DFT results

r2SCAN on r2SCAN+rVV10 geometries gives a surface Mo atom (bonded to H and 10 Mo, and to Si of the adsorbate; level with the adsorbate-free surface's top heavy atom; one of 2 alike) beside reacted SiH2(NHtBu)2 (split into C8H21N2Si (on Mo) and H (on Mo)) on bare Mo(110) (coverage 0.65 per nm²) (remark: other products may be lower) a ground-state q_Bader(Mo) of 0.10 e and a Bader charge on core-ionised Mo, counting the hole's positive charge of -0.39 e.